Calculated properties

| Formula | Symmetry | Case | Theory | Result |
|---|---|---|---|---|
| half-Heusler SnPtZr | - | - | r2SCAN | Raman shift of the strongest line 191 cm⁻¹; percent area of the most intense Raman band 97; absolute Raman scattering efficiency of the strongest line 6600 ×10⁻⁹ per cm per sr; summed Raman efficiency ΣS_i (all peaks) 6800 ×10⁻⁹ per cm per sr; average ion-clamped dielectric constant 15.59 |
| As<sub>2</sub>SO<sub>6</sub> | P2<sub>1</sub>2<sub>1</sub>2 | hole transport | HSE06 + SOC | (S²σ/τ)_max at T = 300 K 5.5 ×10¹⁰ W/(m K² s); (S²σ/τ)_max at T = 600 K 16 ×10¹⁰ W/(m K² s); (S²σ/τ)_max at T = 900 K 25 ×10¹⁰ W/(m K² s) |